Crystal; Space group; Case; Method; Remark; Result
intermetallic AlLaZnIn₂; I4̄m2; -; OFR2; -; electronic DOS in a window of about ±0.2 eV centered on the Fermi energy 0.327 states/eV per atom
ZrNb3C2P2; P3m1; -; GGA-PBEsol; -; "elastic modulus C33 402.9 GPa; elastic modulus C44 201.1 GPa; Poisson's ratio (Hill) 0.234; longitudinal sound velocity vl (polycrystalline) 7.850 km s⁻¹; polycrystalline transverse sound velocity 4.626 km s⁻¹; Debye temperature from elastic wave velocities 636.9 K"
intermetallic TaW₂Mo; Imm2; -; GGA-PBEsol; doubtful: differences from other cells or methods may come from unequal k-meshes, smearings or other settings; frequency of the lowest Γ-point optical mode (negative values denote imaginary frequencies) 151.3 1/cm
platinum germanide (PtGe₂); Fm3̄m; -; BEEF-vdW; -; "electronic DOS in a window of about ±0.2 eV centered on the Fermi energy 0.447 states/eV per atom; average vF 7.719 10⁵ m/s; shear modulus (VRH average) 9.95 GPa; E_Hill 28.92 GPa; elastic modulus C11 121.1 GPa; elastic modulus C12 91.51 GPa"
AlB₂N₂P; I4̄m2; -; DFT-LDA; -; hole conductivity effective mass (directional harmonic mean) 0.370 m0
intermetallic V₅Pd; Cmmm; -1.5% uniaxial deformation along [001]; HSE; -; calculated bandgap energy 0.00 eV
CdHgZn₂Te₃Se; Cm; -; TASK; -; conduction-band effective mass 0.11 m0
vanadium molybdenum oxide (V₂MoO₈); Cmm2; -1.5% uniaxial deformation along [010]; GW (G0W0@HSE06); -; calculated bandgap energy 2.76 eV